Simulation summary

## ZrAlFe4 [Pmma], spins ferromagnetic
PW91 results
DOS near EF (about ±0.4 eV): 0.844 states/eV per atom
spin polarization near EF: -3.36 %
maximum local spin moment: 1.739 μ_B

## TiVO4 [P21/c]
DFT (r2SCAN) results
remark: doubtful
DOS near EF (about ±0.4 eV): 0.331 states/eV per atom
spin polarization near EF: 98.03 %

## Ru2Ga [Cmmm]
LAK results
DOS near EF (about ±0.4 eV): 0.955 states/eV per atom

## Sn4GeSi7 [Cm]
DFT (r2SCAN) results
DOS near EF (about ±0.4 eV): 0.104 states/eV per atom

## Ni2SnBi [P-6m2], P = 16 GPa
DFT (LDA) results
DOS near EF (about ±0.4 eV): 0.473 states/eV per atom

## Hf8C5 [R-3m]
DFT (PBEsol) results
DOS near EF (about ±0.4 eV): 0.407 states/eV per atom

## TaNbO4 [Pmmm], +2.4% uniaxial strain along [010], other dimensions held
DFT (PBEsol) results
DOS near EF (about ±0.4 eV): 0.420 states/eV per atom
tension-positive uniaxial stress: 12.53 GPa

## ReSSe [P-6m2], keeping the WSSe lattice
DFT (PBE) results
DOS near EF (about ±0.4 eV): 0.807 states/eV per atom
spin polarization near EF: 2.99 %
maximum local spin moment: 0.306 μ_B

## Hf2ZrTi3H6 [Pm], uniaxial strain ∥ [001]: +1.2%
DFT (PBE) results
DOS near EF (about ±0.4 eV): 0.598 states/eV per atom
strain energy: 0.793 meV atom⁻¹
tension-positive uniaxial stress: 1.904 GPa

## cementite-type tricobalt carbide
DFT (r2SCAN) results
DOS near EF (about ±0.4 eV): 0.851 states/eV per atom
spin polarization near EF: -61.01 %
maximum local spin moment: 1.324 μ_B

## Au2In6Bi [P-3m1]
DFT (PBE) results
DOS near EF (about ±0.4 eV): 0.385 states/eV per atom

## Y2CuGa8 [P4/mmm], +1% uniaxial strain along [100]
DFT (r2SCAN) results
DOS near EF (about ±0.4 eV): 0.349 states/eV per atom
strain energy: 0.563 meV atom⁻¹
tension-positive uniaxial stress: 0.973 GPa